TiTaC2 (P4/mmm)
functional: r2SCAN
avg. Bader charge (Ti): 1.77 e
avg. Bader charge (Ta): 2.07 e
avg. Bader charge (C): -1.92 e

(NH4)2CrF5·6H2O (P-3c1)
functional: r2SCAN+U+rVV10
density of states effective mass for electrons: 13 m₀
CB effective density of states at 300 K: 1.2e+21 cm^-3
ΔE to next CB (same spin): 0.00 eV
E_CBM(opposite spin) − E_CBM: 0.39 eV
effective mass of a hole (m*_h): 14 m₀
hole DOS effective mass: 14 m₀

barium gold antimonide Ba₃Au₄Sb₂ (No. 12)
functional: r2SCAN+rVV10
free-carrier plasma frequency: 3.01 eV
root-mean-square Fermi velocity: 6.35 ×10⁵ m/s
ρλ: 36.2 ×10⁻¹⁶ Ω m²
minimum plasma frequency: 0.70 eV
maximum Drude plasma frequency: 3.69 eV
ρ × λ (best axis): 24.1 ×10⁻¹⁶ Ω m²

intermetallic YCuAuIn (No. 216)
functional: r2SCAN
absorption cross section per unit volume of a small sphere in water from 400 to 700 nm: 22 μm²/μm³
absorption cross section per unit volume of a small sphere in water from 700 to 1350 nm: 4.3 μm²/μm³

titanium iron germanide Ti₆Fe₅Ge (No. 71)
functional: r2SCAN
distance between the nearest titanium and iron atoms: 2.58 Å
distance between the nearest titanium and germanium atoms: 2.67 Å

zirconium tantalum germanide Zr₅TaGe₄ (No. 83)
functional: r2SCAN
average QTAIM atomic volume of Zr: 16.1 Å3
average QTAIM atomic volume of Ta: 21.1 Å3
average QTAIM atomic volume of Ge: 21.9 Å3

potassium neptunium chloride K₂NpCl₇ (No. 15)
functional: r2SCAN+U
energy above the ground-state hull: 119 meV per atom
theoretical density: 2.94 g/cm3

gold cadmium antimonide AuCdSb (No. 216)
functional: r2SCAN
Au 5d projected DOS at the Fermi level (states/eV per Au atom): 0.090
Cd 4d projected DOS at the Fermi level (states/eV per Cd atom): 0.003
Sb 5s projected DOS at the Fermi level (states/eV per Sb atom): 0.028
Sb 5p projected DOS at the Fermi level (states/eV per Sb atom): 0.35

Ba2PdPt3As4 (P-4m2)
functional: r2SCAN
hyperbolic bandwidth: 0.00 eV
avg. Im ε_inter for λ from 800 to 2500 nm: 26

As8Se3 (R-3m)
functional: r2SCAN+rVV10
R at λ = 450 nm: 61 %
R at λ = 550 nm: 58 %
R at λ = 633 nm: 55 %
R at λ = 650 nm: 55 %

K₉Y₃Si₁₂O₃₂F₂ (No. 2)
functional: r2SCAN
rigidity modulus: 34.2 GPa
Young modulus: 86.0 GPa
Poisson's ratio: 0.26
theoretical density: 2.86 g/cm3
bulk modulus: 58.0 GPa
universal anisotropy index (5G_V/G_R + K_V/K_R − 6): 0.42

intermetallic Mg₂In₃Bi₄ (No. 12)
functional: r2SCAN+rVV10
barycentre of the filled part of the Bi 6p band referenced to the Fermi energy: -2.49 eV

C₁₄H₁₈Br₂HgN₂ (No. 2)
functional: HSE06
computed electronic band gap: 4.6 eV

Sb16Se21S3 (P-1)
functional: r2SCAN+rVV10
single-crystal elastic constant C24: 0.1 GPa
single-crystal elastic constant C25: 0.0 GPa
single-crystal elastic constant C26: 8.3 GPa
single-crystal elastic constant C34: 0.1 GPa
single-crystal elastic constant C35: -0.1 GPa
single-crystal elastic constant C36: 0.6 GPa

intermetallic Mo₂Al (No. 164)
functional: r2SCAN
avg. Bader charge (Mo): -0.45 e
avg. Bader charge (Al): 0.90 e

sodium magnesium manganese chloride Na₂MgMnCl₆ (No. 146)
functional: r2SCAN+U
energy above the ground-state hull: 27 meV per atom
theoretical density: 2.48 g/cm3

intermetallic ZrCoNi (No. 74)
functional: r2SCAN
V/N: 14 A^3/atom

FeGeF₄ (No. 31)
functional: r2SCAN+U
3d-projected electron count per Fe site in the occupied bands: 6.1
barycentre of the filled part of the Fe 3d band referenced to the valence band edge E_v: -3.22 eV
4s-projected electron count per Ge site in the occupied bands: 1.7
barycentre of the filled part of the Ge 4s band referenced to the valence band edge E_v: -4.58 eV
4p-projected electron count per Ge site in the occupied bands: 0.9
barycentre of the filled part of the Ge 4p band referenced to the valence band edge E_v: -4.63 eV

intermetallic HoMgIn (No. 189)
functional: r2SCAN
average QTAIM atomic volume of Ho: 20.4 Å3
average QTAIM atomic volume of Mg: 8.3 Å3
average QTAIM atomic volume of In: 46.1 Å3

Cs₂VI₂Cl₄ (No. 71)
functional: HSE06
maximum absolute local magnetic moment on V (atomic-sphere integration): 0.99 μB

intermetallic YV₂Fe₅Co₅ (No. 44)
functional: r2SCAN
average QTAIM atomic volume of Y: 14.2 Å3
average QTAIM atomic volume of V: 11.1 Å3
average QTAIM atomic volume of Fe: 12.8 Å3
average QTAIM atomic volume of Co: 13.6 Å3

calcium bismuth iron oxide CaBiFeO₅ (No. 14)
functional: r2SCAN+U shifted to the HSE06 gap
refractive index at 589 nm nearly parallel to a*: 2.01
principal refractive index at 589 nm (axis inclined 4° to c): 2.09
n (E ∥ b, λ = 589 nm): 2.23

Pt7Ga (Fm-3m)
functional: r2SCAN
R at λ = 450 nm: 63 %
R at λ = 550 nm: 68 %
R at λ = 633 nm: 69 %
R at λ = 650 nm: 70 %

intermetallic V₆Cr₂Al (No. 12)
functional: r2SCAN
free-carrier plasma frequency: 1.78 eV
root-mean-square Fermi velocity: 1.37 ×10⁵ m/s
ρλ: 23.9 ×10⁻¹⁶ Ω m²
minimum plasma frequency: 1.57 eV
maximum Drude plasma frequency: 1.91 eV
ρ × λ (best axis): 21.7 ×10⁻¹⁶ Ω m²

bismuth mercury chloride BiHgCl₃ (No. 2)
functional: r2SCAN+rVV10
6s-projected electron count per Bi site in the occupied bands: 2.0
barycentre of the filled part of the Bi 6s band referenced to the valence band edge E_v: -10.24 eV
6p-projected electron count per Bi site in the occupied bands: 2.1
5d-projected electron count per Hg site in the occupied bands: 9.9
barycentre of the filled part of the Hg 5d band referenced to the valence band edge E_v: -6.06 eV
3p-projected electron count per Cl site in the occupied bands: 5.5

rubidium protactinium selenide Rb₃PaSe₈ (No. 121)
functional: HSE06
computed direct gap E_g^dir: 2.24 eV
computed band gap with SOC: 2.05 eV
computed minimum direct band gap with spin-orbit coupling: 2.09 eV

gadolinium vanadium boride GdVB₄ (No. 55)
functional: r2SCAN
magnetic moment: 1.2 μB/atom

Rh2SnGe (P21/c)
functional: r2SCAN
DOS at the Fermi level (SOC included): 0.43 per eV per atom

Sr₃Al₃Ge₂SbO₁₄ (No. 150)
functional: r2SCAN
energy above the ground-state hull: 0.0 meV per atom
cohesive energy per atom: 5.65 eV atom⁻¹
theoretical density: 4.59 g/cm3
formation enthalpy with spin-orbit coupling: -2.765 eV atom⁻¹

BaGa₂Po₄ (No. 97)
functional: r2SCAN+rVV10
splitting of the top two valence bands: 0.22 eV

ordered Mg₁.₅Zn₄.₅Cu (No. 71)
functional: r2SCAN
imaginary dielectric function ε_2 (interband only) at 0.5 eV: 154
imaginary dielectric function ε_2 (interband only) at 0.75 eV: 99
imaginary dielectric function ε_2 (interband only) at 1 eV: 66
imaginary dielectric function ε_2 (interband only) at 1.25 eV: 34
imaginary dielectric function ε_2 (interband only) at 1.5 eV: 24
imaginary dielectric function ε_2 (interband only) at 2 eV: 14

sodium cadmium osmium oxide Na₃Cd₃OsO₈ (No. 166)
functional: r2SCAN
magnetic moment: 0.1 μB/atom